Compound; Symmetry; System; Theory; Remark; Result
wurtzite AlN; P63mc; Al on N's site, charge +3, spin 1/2, about C1 symmetry, nucleus: Al with 4 N at 1.87 to 1.91 Å, 4.68 Å from the atom with the most spin; DD-PBE0 on HSE06 geometries; this charge is never the stable one; "quadrupole coupling eQVzz/h of ²⁷Al -3.69 MHz; net spin on the atom (in its Voronoi cell) 0.010 electrons"
alpha-Al2O3; R-3c; vacancy of Al, charge -1, spin 1, about C1 symmetry, nucleus: Al with 6 O at 1.82 to 1.97 Å, 1.93 Å from the atom with the most spin; HSE06; -; "quadrupole coupling eQVzz/h of ²⁷Al 3.09 MHz; field-gradient asymmetry η 0.53; net spin on the atom (in its Voronoi cell) -0.006 electrons; net s spin on the atom (in its PAW sphere) -0.003 electrons; net p spin on the atom (in its PAW sphere) -0.004 electrons; net d spin on the atom (in its PAW sphere) -0.001 electrons"